Calculated properties

- monoclinic HfO$_{2}$ [P2$_{1}$/c, No. 14], H$_{\mathrm{i}}$–W$_{\mathrm{Hf}}$ complex, charge -1, spin 1, about C1 symmetry, nucleus: O with 2 Hf at 2.04 to 2.06 Å and 1 W at 2.18 Å, 2.18 Å from the atom with the most spin: r²SCAN on HSE06 geometries (remark: in a test radical the isotropic part was over 25% off the all-electron value) isotropic ¹⁷O hyperfine coupling a -5.12 MHz, axial ¹⁷O hyperfine coupling b (A∥ = a + 2b) -1.34 MHz
- theta-Al$_{2}$O$_{3}$, Mg$_{\mathrm{Al}}$–Mg$_{\mathrm{Al}}$ complex, charge 0, spin 1, on the Al site with 6 O at a mean 1.93 Å and the Al site with 6 O at a mean 1.93 Å, about Ci symmetry, nucleus: O with 2 Al at 1.82 to 1.96 Å and 1 Mg at 2.13 Å, with the most spin, mean of 2 alike: PBEsol on HSE06 geometries isotropic ¹⁷O hyperfine coupling a -9.77 MHz, axial ¹⁷O hyperfine coupling b (A∥ = a + 2b) -33.9 MHz, quadrupole coupling eQVzz/h of ¹⁷O -6.41 MHz, net spin on the atom (in its Voronoi cell) 0.458 electrons
- monoclinic ZrO$_{2}$, Si$_{\mathrm{Zr}}$–Ge$_{\mathrm{Zr}}$ complex, charge -1, spin 1/2, about C1 symmetry, nucleus: O with 1 Ge at 1.85 Å and 2 Zr at 2.07 to 2.17 Å, 1.85 Å from the atom with the most spin: PBEsol on HSE06 geometries (remark: this charge is never the stable one) isotropic ¹⁷O hyperfine coupling a -45.9 MHz, axial ¹⁷O hyperfine coupling b (A∥ = a + 2b) -13.8 MHz, quadrupole coupling eQVzz/h of ¹⁷O -3.51 MHz, net spin on the atom (in its Voronoi cell) 0.086 electrons